Simulation summary

Crystal  Symmetry  Case  Method  Remark  Substitution energy [eV]
InGaSe3  P21/m  Cd substituting for In, 1 in 8  optPBE-vdW  -  0.66
AlGa3In4N8  Cmm2  lead dopant on an indium site (Pb_{In}) (site 3 of 3), 1 out of 8  LDA  doubtful: it includes the strain energy of another functional's geometry  2.15
BiPd6Ca  P4/mmm  titanium dopant on a calcium site (Ti_{Ca}), 1 out of 4  LDA  doubtful: it includes the strain energy of another functional's geometry  -0.68
Ni5Ta  F-43m  iron dopant on a nickel site (Fe_{Ni}) (16-fold site), 1 out of 20  r2SCAN  doubtful  0.38
Pt5Zr3  P4/mmm  hafnium dopant on a zirconium site (Hf_{Zr}) (14-fold site), 1 out of 12  PBEsol  -  -0.10
Cu2MgSiSe4  Pmn21  cadmium dopant on a silicon site (Cd_{Si}), 1 out of 4  PBEsol  -  1.08
Zn2HgTe3  Pm  gallium dopant on a zinc site (Ga_{Zn}) (site 4 of 4), 1 out of 8  PBEsol  -  0.82
niobium disilicide (NbSi2)  P3112  titanium dopant on a niobium site (Ti_{Nb}), 1 out of 9  PBEsol  -  -0.10
Mo3Mg2O8  P63mc  zinc dopant on a molybdenum site (Zn_{Mo}), 1 out of 6  PBEsol  doubtful: a label or description may not fit the structure that was computed  2.02
Y8CuAs3Te4  R-3m  P substituting for Te (site 1 of 2), 1 in 8  BEEF-vdW  -  -0.34
Cu2RhSc  P4/mmm  iron dopant on a rhodium site (Fe_{Rh}), 1 out of 8  PBEsol  doubtful  1.81
D019 Ti3In  P63/mmc  Pt substituting for In, 1 in 6  LDA  doubtful: it includes the strain energy of another functional's geometry  -0.73